Simulation summary

* OH* decomposition into H* and O* on the Si-terminated (112) surface of the tetragonal polymorph of WSi2 precovered with 14.5 O atoms per nm², 1.24 nm² cell: r2SCAN+rVV10//rev-vdW-DF2 (remark: the same calculation in rev-vdW-DF2 missed its lab check on clean surfaces' barriers; the layer has a lower arrangement that the search missed; the surface itself rearranges; the layer rearranges into a lower form than its reference; may include a further rebuilding of the surface) energy of the transition state less that on the clean surface, both relative to the gas 0.12 eV
* orthorhombic CaSi (calcium monosilicide) in Cmcm, silicon atoms randomly occupying calcium lattice sites, 6.2 per 100 lattice sites, or 12% of the Ca sites, atoms at rest, averaged over directions: PBEsol + Kubo-Greenwood (remark: the true value may be far higher, owing to localization; the host has few or slow carriers, so it may be off severalfold; many defects may have changed form on relaxing) residual resistivity 263 μΩ cm, residual resistivity per defect concentration 42 μΩ cm per % of sites
* bare Mo(110), Cl atom (bonded to 3 Mo of the surface) of reacted SiH3Cl (split into SiH2 (on Mo), H (on Mo) and Cl (on Mo)), coverage 0.89 per nm²: r2SCAN+rVV10 (remark: other products may be lower) shortest bond length Cl-Mo (to the surface) 2.50 Å, longest bond length Cl-Mo (to the surface) 2.58 Å, height above the adsorbate-free surface's top heavy atom 1.9 Å
* the reaction SiCl(CH3)3* → SiCl(CH3)2* + CH3* on Cu(111): optB88-vdW//rev-vdW-DF2 (remark: not checked against measurements) reaction energy (each species adsorbed separately) 0.67 eV
* HCOOH(ad) → CHOH(ad) + O(ad) on Cp/Ru(0001) (Cp precoverage 1.3 × 10¹⁴ cm⁻²), 1.59 nm² cell: harmonic transition-state theory on RPBE//rev-vdW-DF2 log10 of the forward rate constant in s⁻¹ (200 °C) 2.1, log10 of the forward rate constant in s⁻¹ (300 °C) 3.9, log10 of the forward rate constant in s⁻¹ (400 °C) 5.1
* tetragonal (P4mm) PbTiO3(001) sandwiched between short-circuited Cr(001) electrodes, 16 cation planes thick, ending in TiO2 below and PbO above, bcc Cr strained to fit the film, abrupt single-domain model: spin-polarized r2SCAN+rVV10 on geometries relaxed without spin (remark: not checked against measurements; an energy is sensitive to spin) energy difference between the polarities (polarized up minus down) -0.29 J/m²
* GaN (gallium mononitride), pair made of a B substitutional on Ga and an In substitutional on Ga, charge 0, C1 symmetry, local vibrational mode: the 4th highest of 7 found about its light atoms, in a phonon gap: r2SCAN meta-GGA (remark: its lab check passed, but had no case like this; the defect has a further local mode, which wasn't calculated) harmonic wavenumber 523 cm-1
* gas-phase protolysis TaH2Cp2I + HI → TaHCp2I2 + H2: r2SCAN-D4//ωB97X-D3(BJ) (remark: the same calculation in ωB97M-V missed its lab check on activation energies) activation enthalpy at 298 K (from separated reactants, singlet path) 22.9 kJ/mol
* ZnO(0001) (wurtzite), hydroxylated with 5.6 bridging OH/nm², etch step *Zn + *OH + HF(g) + NH3(g) → *Zn-F + H2O(g) + NH3(g) (HF turning OH into H2O, with NH3 as the proton's relay), 1.08 nm² cell: RPBE//r2SCAN+rVV10 (remark: not checked against measurements; the polar slab has an unscreened field) co-adsorption energy of both molecules before reaction (negative if bound) -0.31 eV, reaction energy (from the separated reactants to the separated products) -0.47 eV, reaction energy (from the separated reactants to the separated products, at the best site found) -0.58 eV, reaction energy (from the separated reactants to the adsorbed products, before desorption) -1.52 eV
* IrAl in Pm-3m, cleavage on the (111) plane, cut between atomic planes 0.86 Å apart, with Al outermost on one side and Ir on the other: r2SCAN meta-GGA (remark: r2SCAN probably overstates the clean faces' magnetism) traction (at a rigid opening of 0.15 Å) 19.5 GPa, traction (at a rigid opening of 0.3 Å) 29.7 GPa, traction (at a rigid opening of 0.45 Å) 33.9 GPa, traction (at a rigid opening of 0.6 Å) 34.8 GPa, traction (at a rigid opening of 0.8 Å) 33.0 GPa, traction (at a rigid opening of 1.05 Å) 28.6 GPa
* the reaction CCHCHCCHC* → CCHCHC* + CHC* on Al/Ru-terminated RuAl(110): harmonic transition-state theory on RPBE//rev-vdW-DF2 log10 of the forward rate constant in s⁻¹ (200 °C) 2.7, log10 of the forward rate constant in s⁻¹ (300 °C) 4.6, log10 of the forward rate constant in s⁻¹ (400 °C) 5.9, log10 of the backward rate constant in s⁻¹ (300 °C, per site at unit coverages) 2.8
* hexagonal SiC (carborundum) in P6_3mc, one O atom replacing Si at a (6,2) stacking fault (double Shockley type) on the (0001) plane, 4H polytype, Zhdanov numbers counted towards the Si face, charge 0, relative to its hexagonal site in the bulk: HSE06 on r2SCAN geometries (VASP) (remark: not checked against measurements) site energy (0.9 Å from the fault's middle towards the anion face, in cubic stacking) 0.003 eV, site energy (1.6 Å from the fault's middle towards the cation face, in cubic stacking) 0.003 eV
* cubic BN (boron nitride) in F-43m, Cu substitutional on B, net spin 3 μB at charge +1 and 2 μB at charge 0: DD-r2SCAN + one-dimensional multiphonon theory with HSE06 coupling (remark: such values missed their lab check badly, and real capture can be far faster) direct multiphonon capture cross-section at 300 K (hole capture at charge 0) 1.1e-16 cm²
* gaseous Ru(CO)(PH3), name: carbonyl(phosphine)ruthenium: G0W0@ωB97X-D3(BJ)//ωB97X-D3(BJ) (remark: not checked against measurements; a ground state's spin is unsure) binding energy of occupied level 7 (counted from the highest, with levels of like energy grouped) 11.5 eV, binding energy of occupied level 8 (counted from the highest, with levels of like energy grouped) 14.4 eV, binding energy of occupied level 9 (counted from the highest, with levels of like energy grouped) 14.4 eV, binding energy of occupied level 10 (counted from the highest, with levels of like energy grouped) 14.6 eV, binding energy of occupied level 11 (counted from the highest, with levels of like energy grouped) 14.7 eV, binding energy of occupied level 12 (counted from the highest, with levels of like energy grouped) 17.9 eV
* aqueous oxidation of the Si-H bond of SiH2(NH2)-H (a cluster model of hydrogen-rich nitride or polysilazane) by peracetic acid, 3 further explicit waters, etchant at 1 mol/L, multistep oxidation: r2SCAN-D4/SMD//B3LYP-D4 (remark: this method missed its lab check; the change with temperature is unreliable; probably overstates the barrier, as another protonated group would leave first) log10 of the Eyring rate per bond in s⁻¹ (80 °C, 1 mol/L of etchant) 6.3
* amorphous mixed oxide of indium, gallium and zinc in the atomic proportions 1:4:1, In atom (bonded to 6 O; to 5 O without the defect; 2.74 Å from the defect) at interstitial H (charge -1; as a hydroxyl; nearest metals Ga at 2.5 Å, Ga at 2.7 Å, In at 2.7 Å, In at 2.7 Å and Zn at 2.8 Å): HSE06 on r2SCAN geometries (remark: such values missed their lab check, which had only other elements; a learned potential made the glass; metals trap two of the electrons, and in HSE06 such forms are almost never as stable as charge +1; includes a lasting rearrangement of the glass; the sign means little, as η is near 1) quadrupole coupling C_Q of ¹¹⁵In -147 MHz
* gaseous AlMe2(NEtMe), name: (ethylmethylamido)dimethylaluminium: binary-encounter-Bethe (BEB) theory on G0W0 levels//ωB97X-D3(BJ) (remark: not checked against measurements) total electron-impact ionization cross section at 10 eV 0.280 Å², total electron-impact ionization cross section at 12 eV 0.998 Å², total electron-impact ionization cross section at 15 eV 3.20 Å², total electron-impact ionization cross section at 20 eV 8.21 Å², total electron-impact ionization cross section at 30 eV 15.2 Å², total electron-impact ionization cross section at 50 eV 20.5 Å²
* amorphous Ga-Zn oxide (Ga:Zn = 1:2), Zn atom (bonded to 4 O; 2.52 Å from the defect) at interstitial H (charge -1; as a hydroxyl; nearest metals Ga at 2.4 Å, Zn at 2.5 Å, Zn at 2.5 Å, Zn at 2.7 Å and Zn at 2.7 Å): r2SCAN meta-GGA (remark: not checked against measurements; a learned potential made the glass; metals trap two of the electrons, and in HSE06 such forms are almost never as stable as charge +1; includes a lasting rearrangement of the glass; without the cell's charged background, about 0.2 eV higher per unit of positive charge; with the core hole its sign may differ) initial-state Zn 1s binding-energy shift (relative to its element's mean in the defect-free film) -0.04 eV, initial-state Zn 1s binding-energy shift (relative to the same atom without the defect) 0.52 eV
* single Ni adatom on Si(100)-(2×1), with one OH and one H on each dimer, and every OH on the same side of the row: r2SCAN+rVV10 (remark: it lies within the top layers, so is no ordinary adatom) distance to the nearest Si atom (at its lowest site) 2.18 Å, height above the clean surface's outermost atom (at its lowest site) -2.39 Å, Bader charge (at its lowest site) -0.61 e, magnitude of its Hirshfeld spin moment (at its lowest site) 0.00 μB
* amorphous mixed oxide of indium, gallium and zinc in the atomic proportions 2:1:2, O atom (neighbours Ga at 1.89 Å (which has 4 O), Ga at 1.90 Å (5 O), In at 2.33 Å (6 O), In at 2.48 Å (6 O)), defect-free, quenched sample 7: HSE06 ΔSCF on r2SCAN geometries (remark: not checked against measurements; a learned potential made the glass) core-level O 1s binding-energy shift (relative to its element's mean in the defect-free film) 0.81 eV
* hydroxylated α-cristobalite SiO2(101) (single silanols, 4.9 OH/nm²), Sb atom (in C6H18SbSi2Sn; bonded to 2 Si and Sn) of the adsorbed product of the step O-SnCl* + Sb(SiMe3)3 → O-Sn(Sb(SiMe3)2)* + SiMe3Cl (earlier: SnCl2 binds at O-H and loses Cl as HCl), coverage 0.61 per nm²: PBEsol ΔSCF on r2SCAN+rVV10 geometries (remark: not checked against measurements; the product may have lower forms) core-level Sb 3d5/2 binding-energy shift (relative to Sb bonded to 3 Si in gaseous Sb(SiMe3)3) -0.36 eV
* five-coordinate site of α-AlF3(01-12), ligand transfer F* + SiCl3(CH3) → Cl* + SiFCl2(CH3), which hands Cl to a top Al atom (originally bonded to 5 F), 1.92 nm² cell: r2SCAN+rVV10 (remark: not checked against measurements) energy of the most strongly bound state found (relative to the separated reactants) -1.56 eV
* cubic Al (aluminium) in Fm-3m, atomic oxygen adsorbed on the (111) surface, unreconstructed, with the B step (close-packed, with a triangular microfacet), on the vicinal (332) surface with terraces 13.1 Å wide, one O per 8.5 Å of step, with O at the step, in an fcc hollow, bonded to 2 Al of the terrace and 1 Al of the step's foot: r2SCAN+rVV10 on rescaled PBEsol geometries (remark: not checked against measurements) energy relative to its best terrace site 0.14 eV
* HfO2 in Pca21, W on Hf's site, charge -2, spin 1, about C1 symmetry, nucleus: Hf with 8 O at 2.03 to 2.76 Å, 3.7 Å from the atom with the most spin: PBEsol on HSE06 geometries (remark: this charge is never the stable one; the electron may be partly the host's own) net spin on the atom (in its Voronoi cell) 0.011 electrons
* elementary step CH2C(CH2)NCHCH* → CH2C(CH2)N* + C2H2* over (Ni,Si)-terminated NiSi(010) indexed with b < a < c: RPBE//rev-vdW-DF2 (remark: not checked against measurements) reaction energy (each species adsorbed separately) -0.23 eV
* bare (111)-oriented platinum surface, ordered monolayer of the carboxylic acid C13H23F3O2 (R-COOH → RCOO* + ½ H2, R = 12,12,12-trifluorododecyl), 3.75 molecules per nm², 1 per cell: optB88-vdW on rev-vdW-DF2 geometries (remark: not checked against measurements) reaction energy per molecule (from the uncoated surface and the gas, negative if favourable) -1.73 eV
* the reaction CHC* → CH* + C* on Al/Cu-terminated η2-CuAl(001) (axes b < c < a): RPBE//rev-vdW-DF2 (remark: not checked against measurements) reaction energy (each species adsorbed separately) 0.30 eV
* AlN:Mg,Hf (16.7 and 16.7 cat%, respectively), layered hexagonal structure with the layers fixed flat, clamped to the wurtzite phase's (0001) plane at -2% biaxial strain, one quasi-random Al32Mg8Hf8N48 cell: GGA-PBEsol (remark: the same calculation in HSE06 missed its lab check) calculated band gap (counting any defect levels) 0.9 eV
* wurtzite ZnO containing 25 at.% calcium relative to total cations, (0001) film at +3% biaxial strain, one quasi-random Zn36Ca12O48 cell, single domain: DFT-LDA (remark: the same calculation in r2SCAN+rVV10 missed its lab check) piezoelectric constant d33,f of a clamped film (along its normal) 16.97 pm/V
* amorphous mixed oxide of indium, gallium and zinc in the atomic proportions 5:1:6, O atom (bonded to 1 In, 1 Ga and 1 Zn; to 1 In, 1 Ga and 2 Zn without the defect; 3.62 Å from the defect) at interstitial H (charge +1; as a hydroxyl; nearest metals Zn at 2.4 Å, Zn at 2.4 Å, In at 2.6 Å, Ga at 2.7 Å and In at 2.9 Å): r2SCAN meta-GGA (remark: not checked against measurements; a learned potential made the glass; without the cell's charged background, about 0.2 eV higher per unit of positive charge; with the core hole its sign may differ) initial-state O 1s binding-energy shift (relative to its element's mean in the defect-free film) -0.09 eV, initial-state O 1s binding-energy shift (relative to the same atom without the defect) -0.10 eV
* orthorhombic Si2N2O (disilicon dinitride oxide) in Cmc2_1, sinoite structure, axes c < b < a, in tension along [100], other stresses relaxed: r2SCAN meta-GGA (remark: past the first instability in r2SCAN) transverse strain (perpendicular to the load and to [010], at 30% tensile strain) -3.7 %, transverse strain (perpendicular to the load and to [010], at 31.7% tensile strain) -4.1 %, transverse strain (perpendicular to the load and to [010], at 32.5% tensile strain) -4.0 %, transverse strain (perpendicular to the load and to [010], at 33.1% tensile strain) -4.0 %
* wurtzite AlN in P63mc, C on Al's site, charge +2, Cs symmetry, local vibrational mode: the highest of 3: r2SCAN meta-GGA harmonic wavenumber 1093 cm-1, harmonic wavenumber (¹³C in place of ¹²C at the defect's C) 1063 cm-1